According to r2SCAN, Ba3(PO4)2 [R-3m] has a static dielectric constant ε0 of 13.7.